Cu$_2$MnGe (P4/mmm) | r2SCAN | calculated band gap 0.00 eV
Rb$_2$Co$_3$AcF$_{12}$ (R-3) | HSE06 | calculated band gap 0.00 eV
Ba$_3$SrSn$_4$O$_{12}$ (Pmmm) | HSE06 | calculated band gap 2.65 eV
Ba6PtAu2S (R3) | r2SCAN | calculated band gap 0.00 eV
RbNpSe$_2$ (R-3m) | HSE06 | calculated band gap 1.38 eV
C12H7Cl3 (P-1) | HSE06 | calculated band gap 3.92 eV
Tl2UF7 (C2/c) | HSE06 | calculated band gap 3.66 eV
RbLi6SbO6 (R-3m) | HSE06 | calculated band gap 5.21 eV
CaAl2Ge2O8 (P-3) | HSE06 | calculated band gap 5.67 eV
ZnSO$_4$ (Pnma) | HSE06 | calculated band gap 6.24 eV
NaUCl$_4$ (C2/m) | HSE06 | calculated band gap 2.18 eV
C$_{30}$H$_{36}$Br$_2$N$_2$O$_4$ (P-1) | HSE06 | calculated band gap 2.57 eV
C$_6$H$_8$N$_2$O$_4$ (P2$_1$/c) | HSE06 | calculated band gap 2.83 eV
Ta$_8$O$_{13}$(SO$_4$)$_8$ (R-3) | HSE06 | calculated band gap 2.14 eV
Mn$_5$GaSe$_8$ (F-43m) | HSE06 | calculated band gap 0.00 eV
K$_7$BiO$_2$ (Cmmm) | r2SCAN+rVV10 | calculated band gap 0.06 eV
NaYCu$_2$Sb$_2$ (P-3m1) | HSE06 | calculated band gap 0.00 eV
In$_2$Te$_5$(II) | HSE06 | calculated band gap 1.36 eV
Li$_4$FeH$_6$ (Im-3m) | HSE06 | calculated band gap 3.90 eV
HfCo$_4$Sn$_6$ (I-42m) | r2SCAN | calculated band gap 0.00 eV
CsK$_2$BO$_3$ (Pmmn) | HSE06 | calculated band gap 4.45 eV
CsAgPuCl$_6$ (P-31c) | r2SCAN+U | calculated band gap 0.73 eV
Cs2NaAlSb2 (Ibam) | r2SCAN+rVV10 | calculated band gap 1.47 eV
Rb$_3$ScCl$_6$ (Fm-3m) | HSE06 | calculated band gap 5.76 eV
FrGa$_3$I$_8$ (C2/m) | r2SCAN+rVV10 | calculated band gap 2.04 eV
Cu$_4$NiSi$_2$S$_7$ (P1) | HSE06 | calculated band gap 1.50 eV
MgAg$_{14}$Ga (Amm2) | r2SCAN | calculated band gap 0.00 eV
N$_3$H (Cc) | HSE06 | calculated band gap 5.43 eV
CdZn$_4$Se$_4$S (Imm2) | GW (G0W0 from r2SCAN) | calculated band gap 2.57 eV
CsMnTiS$_3$ (P-1) | r2SCAN | calculated band gap 0.33 eV
Pu$_2$NI$_3$ (C2/m) | HSE06 | calculated band gap 1.20 eV
Zn$_4$P$_6$N$_{12}$Se (I-43m) | HSE06 | calculated band gap 5.86 eV